Simulation summary

[r²SCAN] hexagonal GaN (space group P6₃mc, #186), calcium on the gallium sublattice at a threading edge dislocation with b = 1/3⟨11-20⟩, Burgers vector 1/3⟨11-20⟩, line along [0001], glide plane (1-100), core structure: 5/7 ring, one defect per 10.4 Å of line: Ca nearest-neighbour distance at the dislocation core (q = 0) = 2.30 angstrom, Löwdin atomic charge of Ca at the dislocation core (defect charge state 0) = 1.80 e, separation between the most favourable binding site and the centre of the dislocation core in charge state 0 = 3.6 angstrom, ΔV/V (Voronoi) of its most favorable site in the clean core (q = 0) = 14.3 %